Simulation summary

Q: What does HSE12s give for the (11-20) surface of RbCrVCl6 in P312 (9.3 Å film) (remark: doubtful: the result may owe much to the strain of another method's geometry)?
A: The ionization potential is 5.9 eV.

Q: What does DFT-r2SCAN give for a neutral missing Zr atom (site 2 of 4) in rhombohedral Zr2B in R3m (Zr-rich environment, 24 atoms per supercell)?
A: The defect formation enthalpy ΔHf is 4.1 eV.